First-principles data

| Formula | Symmetry | Theory | Result |
|---|---|---|---|
| SnSi2N4 | P21/m | GGA-PBEsol | average nearest-neighbor distance around Sn (CN = 4) 2.011 Å |
| Ni2ZnSn3Pb | Cm | r²SCAN | average nearest-neighbor distance around Sn (CN = 4) 2.700 Å; average nearest-neighbor distance around Pb (CN = 4) 2.774 Å |
| Li4SnPbS4Se2 | Cm | HSE06 | average nearest-neighbor distance around Sn (CN = 4) 2.468 Å; average nearest-neighbor distance around Pb (CN = 4) 2.559 Å |
| SnSi3As4S4 | P1 | HSE06+D3 | average nearest-neighbor distance around Sn (CN = 4) 2.519 Å |
| SnC3Si12 | Fmm2 | r²SCAN | average nearest-neighbor distance around Sn (CN = 4) 2.467 Å |
| Mg2SnGe3O6 | Cm | r²SCAN | average nearest-neighbor distance around Sn (CN = 4) 2.211 Å; average nearest-neighbor distance around Ge (CN = 4) 2.023 Å |
| CdSnAsSb | Cc | r²SCAN | average nearest-neighbor distance around Sn (CN = 4) 2.734 Å |
| Sn2GeN4 | Imma | r²SCAN | average nearest-neighbor distance around Sn (CN = 4) 2.113 Å |
| Be2Sn2PAs3 | C2 | HSE06 | average nearest-neighbor distance around Sn (CN = 4) 2.583 Å |
| Be2Cd2Sn3PbAs8 | C2 | r²SCAN | average nearest-neighbor distance around Sn (CN = 4) 2.629 Å; average nearest-neighbor distance around Pb (CN = 4) 2.736 Å |
| Ag4Zn2SnSiO8 | P1 | HSE06 | average nearest-neighbor distance around Sn (CN = 4) 1.951 Å |
| SnGeSe2S2 | P1 | r2SCAN+D3(BJ) | average nearest-neighbor distance around Sn (CN = 4) 2.482 Å |